Q: What does r2SCAN give for CsCu3S2 (space group #164)?
A: The ρ_calc is 3.93 g cm⁻³, the E_hull (compound itself excluded from the hull) is -36 meV per atom and the cohesive energy per atom is 3.67 eV per atom.

Q: What does r2SCAN give for P2TiV (space group #58)?
A: The current spin polarization along the optimal direction is 0.0 %, the largest altermagnetic band splitting is 0.00 eV, the avg. altermagnetic splitting ΔE_avg is 0.000 eV and the altermagnetic (AM) stabilisation energy ΔE = min(E_non-AM) − min(EAM) is -102.4 meV per magnetic atom.

Task: estimate the r2SCAN result for Mn5O12W (space group #65).
Answer: maximum local magnetic moment 3.01 Bohr magnetons, μ_0M_s 0.00 T, modulus of the electron spin polarization P(EF) 0.0 % and energy advantage of parallel spin alignment over the best alternative arrangement -19 meV per magnetic atom

Task: estimate the r2SCAN result for Cr4GaS8 (space group #216).
Answer: atomic volume 19 Å³ per atom

Task: estimate the PBE result for Cl4CrNbS2 (space group #43).
Answer: maximum local magnetic moment 2.58 Bohr magnetons, μ_0M_s 0.00 T and energy advantage of parallel spin alignment over the best alternative arrangement -2 meV per magnetic atom

Task: estimate the r2SCAN result for PdV2S4 (space group P-1).
Answer: atomic volume 17 Å³ per atom

Task: estimate the HSE06 result for Bi2MgO6Ti (space group #14).
Answer: computed minimum direct band gap 3.59 eV

Q: What does r2SCAN+U give for Cl3Mn (space group #148)?
A: The computed minimum direct band gap is 0.07 eV.